DFT results

Q: What does rev-vdW-DF2 give for SiI<sub>2</sub>CH<sub>3</sub> adsorbed on the (110) facet of tetragonal-phase MoSi<sub>2</sub> terminated by molybdenum and silicon?
A: The shortest interfacial Si–Mo bond, adsorbate Si to surface Mo is 2.46 angstrom, the d<sub>min</sub>(Si_ads-Si_surf) is 2.85 angstrom, the shortest interfacial I–Mo bond, adsorbate I to surface Mo is 2.88 angstrom, the intra-adsorbate C–H bond length is 1.10 angstrom, the intra-adsorbate C–Si bond length is 1.89 angstrom and the largest Si-I bond length inside the adsorbate is 2.85 angstrom.

Q: What does rev-vdW-DF2 give for Si adatom on the Mo(321) surface with an initial Si areal density of 5.4 nm⁻² (supercell area of 1.11 nm²)?
A: The shortest interfacial Si–Mo bond, adsorbate Si to surface Mo is 2.49 angstrom and the d<sub>min</sub>(Si_ads-Si_surf) is 2.56 angstrom.

Q: What does rev-vdW-DF2 give for N(CH<sub>3</sub>)<sub>2</sub>-precovered (3.7 nm⁻²), Si-terminated Mo<sub>3</sub>Si(110) with adsorbed SiH<sub>3</sub>N(CH<sub>3</sub>)<sub>2</sub> (supercell area of 1.35 nm²) (remark: the layer rearranges into a higher form than its reference, and a lower one may exist; the search may have missed a lower arrangement of the layer)?
A: The shortest interfacial Si–Mo bond, adsorbate Si to surface Mo is 2.60 angstrom, the d<sub>min</sub>(Si_ads-Si_surf) is 2.69 angstrom, the shortest interfacial H–Mo bond, adsorbate H to surface Mo is 1.81 angstrom, the intra-adsorbate C–N bond length is 1.46 angstrom, the intra-adsorbate N–Si bond length is 1.77 angstrom and the largest Si-H bond length inside the adsorbate is 1.72 angstrom.